Compound  Space group  Functional  Result
Li$_{7}$P$_{3}$S$_{11}$  P$\bar{1}$  DFT-r2SCAN  avg. Bader charge (Li) 0.90 e; avg. Bader charge (P) 1.60 e; avg. Bader charge (S) -1.01 e
Zr$_{2}$Zn$_{3}$Ga$_{3}$  Pmmm  DFT-r2SCAN  avg. Bader charge (Zr) 1.29 e; avg. Bader charge (Zn) -0.33 e; avg. Bader charge (Ga) -0.53 e
RbNaPuCl$_{6}$  P$\bar{3}$1c  r2SCAN+U  avg. Bader charge (Rb) 0.90 e; avg. Bader charge (Na) 0.89 e; avg. Bader charge (Pu) 2.32 e; avg. Bader charge (Cl) -0.68 e
Er$_{2}$(SeO$_{3}$)$_{3}$  P$\bar{1}$  DFT-r2SCAN  avg. Bader charge (Er) 2.30 e; avg. Bader charge (Se) 2.09 e; avg. Bader charge (O) -1.21 e